Calculated properties

crystal & case & functional & shortest bond from adsorbate C to surface Ru [Å] & shortest bond from adsorbate O to surface Ru [Å] & longest C-H bond length within the adsorbate [Å] & C-C bond length within the adsorbate [Å] & C-O bond length within the adsorbate [Å] & O-H bond length within the adsorbate [Å] \\
\hline
CH2CH2OH on CH3-precovered Ru(0001) (5.9 CH3/nm²) & in-plane cell area 1.02 nm² & rev-vdW-DF2 & 2.18 & 2.20 & 1.11 & 1.51 & 1.46 & 0.98 \\